Simulation summary

Q: What does r²SCAN ΔSCF on r²SCAN+rVV10 geometries give for a W atom (in F5W; bonded to 5 F, and to O of the surface) of the adsorbed product of the step O-H* + WF6 → O-WF5* + HF on hydroxylated rutile SnO2(110), with 4.7 terminal OH and 4.7 bridging OH per nm² (coverage 0.78 per nm²) (remark: not checked against measurements; the product may have lower forms; less sure for a transition metal in a compound)?
A: The initial-state part of the W 4f7/2 shift (relative to W bonded to 6 F in gaseous WF6) is -1.65 eV.